First-principles data

Calculations on O-vacancy defect near the interface of an amorphous La₂O₃ film on amorphous HfO₂ (5.4 Å into the amorphous HfO2 from interface 1, at a site bonded to 3 Hf, Fermi level at the VBM of amorphous La2O3, against O2 molecules) with HISS (remark: one site in one model; the carrier is trapped on other atoms nearby; not checked against measurements) yield an E_f (q = -1) of 11.42 eV.
Calculations on interstitially incorporated Mo in amorphous GeSe (charge +3, mean over cells' lowest sites) with r2SCAN (remark: this method missed its lab check; a learned potential made the glass) yield a NN distance around Mo of 2.56 Å.
Calculations on the formation of 2 NH₂* from N₂H₄* on Ir(111) at a precoverage of 7.8 CO nm⁻² (1.03 nm² cell) with r²SCAN+rVV10//rev-vdW-DF2 (remark: not checked against measurements; the layer rearranges into a higher form than its reference, and a lower one may exist) yield a reaction energy relative to isolated adsorbed species, without coadsorbate interactions of -0.85 eV.
With RPBE//r²SCAN+rVV10, we obtain for the reaction I* + H* → HI(g) (recombinative desorption) at neighbouring atoms of two dimers in one row (Si-I and Ge-H) on otherwise clean Si(001)-2×1 (2.36 nm² cell) (remark: not checked against measurements; a state with two lone dangling bonds may have a lower, spin-polarized form) a reaction energy to the separated products of 1.54 eV.
Calculations on wurtzite-type Zn₀.₆₇Mg₀.₃₃O with strontium substituted on 16.7% of the cation sites (stress-free, one quasi-random Zn24Mg16Sr8O48 cell, single domain) with r2SCAN (remark: not checked against measurements) yield a piezoelectric coefficient e33 of 1.42 C/m2, a piezoelectric coefficient e31 of -0.56 C/m2, a piezoelectric coefficient e15 of -0.52 C/m2 and an effective thin-film piezoelectric coefficient e31,f of -1.36 C/m2.
Calculations on the complex formed by Al incorporated on the Ga sublattice and Fe incorporated on the Ga sublattice (Al_Ga–Fe_Ga) in GaN (charge 0, spin 5/2, about C1 symmetry, nucleus: Ga with 4 N at 1.94 to 1.95 Å, 3.2 Å from the atom with the most spin, mean of 2 alike) with PBEsol on HSE06 geometries (remark: the sign means little, as η is near 1) yield a ⁶⁹Ga quadrupolar coupling constant CQ of 1.52 MHz.
With one-shot HSE06 on r²SCAN+rVV10 orbitals and geometries, we obtain for a free-standing (001) film of 6 cation layers cut from monoclinic (P21/c) Hf0.5Zr0.5O2 (Hf and Zr in alternate planes, 2×1 cell, bare, doped with 2 Sc for Hf and 1 O vacancy per 53 Å² cell, dopants in the outermost cation layer at the face with the lower vacuum level before doping) (remark: not checked against measurements) an E_sol(Sc), bixbyite Sc₂O₃ consumed, monoclinic HfO₂ released of -0.118 eV per Sc.
With r²SCAN+rVV10, we obtain for a shorted capacitor of tetragonal (P4mm) BaTiO₃ (001) on SrO-ended SrRuO₃(001) and under SrO-ended SrMoO₃(001) (17 cation planes thick, ending in TiO2, cubic perovskite SrRuO3 and cubic perovskite SrMoO3 strained to fit the film, abrupt single-domain model, polarized away from the top interface) (remark: not checked against measurements; a band edge is near the Fermi level in r2SCAN+rVV10, so carriers may spill into the film) a polarisation along the film normal at mid-thickness as a proportion of its bulk value of 92 %.
Calculations on H incorporated on the N sublattice (H_N) in BN (space group No. 216) (neutral, H relaxed off the site) with PBEsol (partly with r²SCAN force constants) + T-matrix and Boltzmann transport (remark: the same calculation in r2SCAN missed its lab check; from a small supercell, whose images affect the defect strongly; rough, as a distortion around the defect is nearly unstable) yield a lattice thermal conductivity κL (300 K, 1e17 defects/cm³) of 863 W/m-K, a lattice thermal conductivity at 300 K for a defect concentration of 1 × 10¹⁸ cm⁻³ of 820 W/m-K, a 300 K lattice thermal conductivity at a defect density of 1E19 cm-3 of 617 W/m-K, a κL at 300 K with 1 × 10²⁰ defects/cm³ of 273 W/m-K and a lattice part of the thermal conductivity at 300 K with 1 × 10²¹ defects per cm³ of 82.3 W/m-K.
Calculations on the [Co(C₆H₆O₇)(H₂O)₃]⁺ cation in water (octahedral, singlet, ligand bound by 1 alcohol OH and 2 carboxyl O, protonated at carboxyl O and coordinated alcohol O; ligand, in any protonation state: citrate) with B3LYP-D4/C-PCM with no outer waters (remark: a species may have a lower form) yield a largest harmonic wavenumber of 3777 cm-1.
Calculations on the elementary reaction MoBr₄(ads) + SiCl₃(ads) → MoBr₃(ads) + SiBrCl₃(ads) on Si-terminated hex-MoSi₂(101̄1) with RPBE//rev-vdW-DF2 (remark: the surface itself rearranges) yield an activation energy relative to the separately adsorbed reactants of 1.78 eV.
With HSE06 on r²SCAN geometries, we obtain for an O atom (bonded to 2 Ga and 2 Zn; to 1 Ga and 2 Zn without the defect; 2.50 Å from the defect) at an O vacancy (charge 0; the missing O was bonded to 2 Ga and 1 Zn; nearest metals Zn at 1.5 Å, Ga at 1.9 Å, Ga at 2.4 Å, Zn at 3.2 Å and Zn at 3.4 Å) in a-Ga-Zn-O (cation ratio Ga:Zn = 1:2) (remark: such values missed their lab check; a learned potential made the glass) an oxygen-17 quadrupolar coupling C_Q of -4.04 MHz.
With HSE06, we obtain for the complex formed by Al incorporated on the Si sublattice and Al incorporated on the Si sublattice (Al_Si–Al_Si) in zircon (ZrSiO₄) (charge -1, spin 1/2, about Cs symmetry, nucleus: O with 1 Si at 1.63 Å and 2 Zr at 2.13 to 2.32 Å, 2.79 Å from the atom with the most spin, mean of 2 alike) (remark: this charge is never the stable one) a smallest-magnitude principal value of the ¹⁷O hyperfine tensor of 0.27 MHz, a ¹⁷O principal hyperfine coupling constant (middle by magnitude) of 0.41 MHz, a ¹⁷O HFC principal value Aii (greatest in magnitude) of -15.6 MHz and a core-polarisation term of the isotropic ¹⁷O HFCC of 4.20 MHz.
Calculations on the complex formed by Be incorporated on the Ca sublattice and a Ca-site vacancy (Be_Ca–V_Ca) in α-CaF₂ (in the lowest form on its migration path) with PBEsol (remark: not checked against measurements) yield a lowest principal value of the force dipole tensor at defect charge q = -2, Fermi level at the top of the valence band (positive when it dilates the crystal) of 6.0 eV, an intermediate principal value of the force dipole tensor (elastic dipole, positive for dilation of the crystal) in the -2 charge state, EF at the valence band top of 7.6 eV and a largest principal value of the elastic dipole tensor in charge state -2 with the Fermi level at the VBM (positive for lattice expansion) of 11.9 eV.
Calculations on an O atom (bonded to 2 In and 2 Zn; 3.99 Å from the defect) at interstitial H (charge -1; as H on metal; nearest metals In at 1.8 Å, Zn at 1.8 Å, Zn at 2.8 Å, Zn at 2.9 Å and Zn at 3.0 Å) in amorphous In-Zn oxide (In:Zn = 1:5) with r2SCAN (remark: not checked against measurements; a learned potential made the glass; usually not the lowest form at this charge; without the cell's charged background, about 0.2 eV higher per unit of positive charge; with the core hole its sign may differ) yield an initial-state contribution to the O 1s binding energy shift from the average over O atoms in the defect-free film of -0.15 eV and an initial-state O 1s core-level binding energy shift relative to the same atom in the defect-free structure of -0.11 eV.
Calculations on polar orthorhombic (Pca21) HfO2 with Tb on 6.25% of the cation sites and compensating vacancies on 1.56% of the O sites (stress-free, one quasi-random Hf30Tb2O63 cell) with PBEsol (remark: not checked against measurements) yield a ⟨ε∞⟩ of 5.08.
With r²SCAN+rVV10, we obtain for Cd single atom on defective free-standing 1H-MoSe₂ monolayer with a four-atom vacancy (1 Mo + 3 neighbouring Se) cut from the upper side (remark: this method missed its lab check) a −ΔE_ads at the most stable site, relative to the free atom of 1.31 eV, an energy at the penetration transition state, referenced to the free atom of -1.03 eV, a formation energy at the most stable site, referenced to bulk Cd of 0.02 eV, a ΔETS for passing through the sheet (ref. bulk Cd) of 0.30 eV, an energy change from an adatom on the pristine sheet to the most stable site of -1.06 eV and an energy at the top of the pass-through path measured from the adatom state on the pristine monolayer of -0.78 eV.
With transition-state theory on r²SCAN+rVV10, we obtain for the reaction N-SiF3* + NH3 → N-SiF2(NH2)* + HF (co-reactant's ligand exchange; following N-H* + SiF4 → N-SiF3* + HF; the grafted Si is bonded to one NH of the surface) on (0001)-oriented beta-Si₃N₄ with surface concentrations of 6.0 NH₂/nm2 and 6.0 NH/nm2 (1.50 nm² cell) (remark: this method missed its lab check on barriers; the products lie above the transition state) a base-10 logarithm of the forward reaction rate (s⁻¹ per vacant site) for the gaseous reactant at 1 Torr and 100 °C of -2.7, a base-10 logarithm of the forward reaction rate (s⁻¹ per vacant site) for the gaseous reactant at 1 Torr and 200 °C of -1.9, a base-10 logarithm of the forward reaction rate (s⁻¹ per vacant site) for the gaseous reactant at 1 Torr and 300 °C of -1.3, a base-10 logarithm of the forward reaction rate (s⁻¹ per vacant site) for the gaseous reactant at 1 Torr and 400 °C of -0.9, a log10 of the rate constant (s⁻¹) for reaction from the adsorbed state at 100 °C of 3.1 and a log10 of the rate constant (s⁻¹) for reaction from the adsorbed state at 200 °C of 5.2.
Calculations on the reaction 1/2 N2(g) → N(surface) on rearranged form of bare C54-TiSi2(001), after adsorbing 5.1 N per nm² (1.57 nm² cell) with RPBE//r²SCAN+rVV10 (remark: not checked against measurements; a rebuilt layer, which a real surface needn't reach) yield an average reaction energy from zero to this coverage of -1.00 eV and an avg. reaction energy, initial coverage 3.8 nm⁻², final coverage as stated of -0.82 eV.
With LDA on r²SCAN+rVV10 geometries, we obtain for a short-circuited RhAl(001)/Ga₀.₆₇Sc₀.₃₃N(0001)/RhAl(001) capacitor with a wurtzite film and Al-terminated electrodes (8 cation planes thick, ordered alloy with zigzag chains of the rarer cation, CsCl-type RhAl strained to fit the film, abrupt single-domain model) (remark: not checked against measurements) an out-of-plane internal field E_int in the film (positive if parallel to the polarization) of 6.2 MV/cm.
Calculations on the complex formed by Cl incorporated on the C sublattice and a F interstitial defect (Cl_C–Fᵢ) in 4H-SiC (4H polytype, charge -1, spin 1/2, on the hexagonal site of C, about C1 symmetry, nucleus: Si with 4 C at 1.88 to 1.90 Å and 1 Si at 2.64 Å, 2.64 Å from the atom with the most spin) with r²SCAN on HSE06 geometries (remark: rough, as it's sensitive to the k-mesh; the isotropic part lacks core polarization) yield a ²⁹Si isotropic hf coupling (Axx + Ayy + Azz)/3 of 1.60 MHz and an axial spin-dipolar term b of the ²⁹Si A-tensor (A∥ = a_iso + 2b) of -1.37 MHz.
Calculations on the substitutional Zr-F pair (both on Cu sites) in Cu (space group No. 225) (108-site supercell) with r2SCAN (remark: not checked against measurements; the interaction reaches far, so further shells and periodic images may matter; only an order of magnitude, with no vibrational entropy) yield a common logarithm of the equilibrium pair formation constant at 100 °C (pairs over the product of unbound solutes, each normalised per host atom, at infinite dilution) of 13.3 and a common logarithm of the equilibrium pair formation constant at 400 °C (pairs over the product of unbound solutes, each normalised per host atom, at infinite dilution) of 7.4.
Calculations on P diffusing interstitially in ZrSi₂ (space group No. 63) (at rest P takes a site of Si and pushes that atom out, in the slowest direction, along [010]) with PBEsol + harmonic transition-state theory on rescaled r²SCAN geometries and vibrations (remark: not checked against measurements; one saddle of the network is mostly a move of host atoms, with an assumed prefactor; a lower path may have been missed; most of the impurity would be trapped at vacancies, so a measured diffusivity would be lower) yield a log10 diffusivity (m²/s, T = 100 °C) of -43.2, a log10 diffusivity (m²/s, T = 400 °C) of -27.0, a log10 diffusivity (m²/s, T = 800 °C) of -19.5, an activation energy for diffusion from the Arrhenius slope at 400 °C of 2.68 eV and a log₁₀ of the diffusivity prefactor in m²/s at 400 °C of -6.9.
With r2SCAN, we obtain for selenium grain-boundary diffusion along the CSL Σ5 (210)[001] symmetric tilt boundary in face-centred cubic silver (remark: this method missed its lab check; may depend on the cell's width) a barrier to selenium migration by an interstitial or interstitialcy mechanism along [001] of 0.74 eV.
With r2SCAN, we obtain for the complex formed by Cl incorporated on the Te sublattice and a Cd-site vacancy (Cl_Te–V_Cd) in CdTe (in its lowest form at each charge) (remark: not checked against measurements) a (1+/1-) defect level above the top of the valence band of 0.01 eV, a linear pressure coefficient of ε(+1/-1) − E_VBM of -73 meV/GPa and a linear pressure coefficient of E_CBM − ε(+1/-1) of 153 meV/GPa.
With r2SCAN, we obtain for the complex formed by C incorporated on the O sublattice and Zn incorporated on the Al sublattice (C_O–Zn_Al) in sapphire (Al₂O₃) (charge +1) a Bader charge on a single Al atom at 2.8 Å from the defect centre of 2.50 e, a net Bader charge of one oxygen atom located 2.8 Å from the center of the defect, for the lower-valued of 2 kinds of site there of -1.69 e, a Bader charge of one O atom 2.8 Å from the defect center (higher value of the 2 types at that distance) of -1.57 e, a Bader charge on a single O atom at 2.9 Å from the defect centre of -1.68 e, a Bader charge on a single O atom at 3.0 Å from the defect centre of -1.68 e and a mean Bader charge on 2 O atoms at 3.2 Å from the defect centre of -1.65 e.
Calculations on an adatom of Ni on free-standing monolayer WSe2 (2H) under 2% biaxial compression with rev-vdW-DF2 (remark: such values missed their lab check) yield a (1+/0) defect level above the top of the valence band of -0.28 eV, a donor ionization energy (1+/0) of 1.83 eV and a (+1/0) transition level referenced to vacuum of -5.52 eV.
Calculations on the complex formed by F incorporated on the O sublattice and an O-site vacancy (F_O–V_O) in low quartz (SiO₂) (net spin 0 μB at charge +3 and 1 μB at charge +2, in a metastable form at charge +3) with HSE06 (remark: one charge is never the lowest (negative U); the pair isn't bound at some charges; an unsure charge correction) yield a mass-weighted lattice relaxation ΔQ between the +3 and +2 charge states of 4.67 amu^½ Å and a maximum displacement of any atom between the q = +3 and q = +2 geometries of 0.72 Å.
With rev-vdW-DF2//r²SCAN+rVV10, we obtain for a neutral Sc atom on Al's site in 2×2 Al adatom structure of clean AlN(0001) (1.00 nm² cell) (remark: r2SCAN+rVV10 missed its lab check) an adatom-bearing-site surface segregation energy relative to the fifth atomic layer (negative if favorable) of -0.43 eV, a segregation energy from the fifth atomic layer to a threefold top-layer site (negative if favourable) of -1.57 eV and an E_seg (atomic layer 5 → 3, negative if favorable) of -0.06 eV.
Calculations on the reaction MoCp2Cl2(g) + H2O2(g) → Mo(s) + 5/3 CpH(g) + 5/3 CO(g) + 1/6 O2(g) + 2 HCl(g) with ωB97M(2) with measured sublimation enthalpies (remark: the same calculation in ωB97M-V missed its lab check) yield a ΔrH(298 K) of 0.22 eV.
With r²SCAN-D4//ωB97X-D3(BJ), we obtain for the abstraction Hf(CH₃O)₄(g) + F(g) → Hf(CH₃O)₃(HCHO)(g) + HF(g) (remark: the same calculation in ωB97M-V missed its lab check on transition metals' reaction enthalpies) a heat of reaction ΔH at 298 K of -182.4 kJ mol⁻¹.
Calculations on an In atom (with a share of the trapped electrons; neighbours O at 2.09, 2.13, 2.30 and 2.39 Å; nearest metal Zn at 2.49 Å; 4.04 Å from the defect) at interstitial H (charge -1; as a hydroxyl; nearest metals In at 2.3 Å, In at 2.5 Å, Zn at 2.5 Å, Zn at 2.6 Å and Zn at 2.7 Å) in In-Ga-Zn oxide (amorphous, 2:1:3 metal atomic ratio) with r2SCAN (remark: a learned potential made the glass; metals trap two of the electrons, and in HSE06 such forms are almost never as stable as charge +1) yield a s-electron gain inside the atomic sphere vs. the same atom with no defect of 0.14.